Calculated properties

| formula | method | remark | Gibbs energy of reaction at 298 K and 1 bar [kJ/mol] |
|---|---|---|---|
| the gas-phase reaction GaMe2(NiPr2) → GaMe2(NHiPr) + propene | ωB97M-V//PBE0-D3(BJ) | not checked against measurements | 2 |